Crystal & System & Functional & QTAIM atomic charge of Ge in the ground state [e] & Bader charge difference Δq of Ge (defective minus pristine crystal) [e] \\
\hline
alpha-germanium & substitutional bismuth impurity (BiGe), at the measured lattice, charge +1, atom: Ge with 3 Ge at 2.44 Å and 1 Bi at 2.68 Å, 2.7 Å from the defect & DFT-r2SCAN & -0.01 & -0.01 \\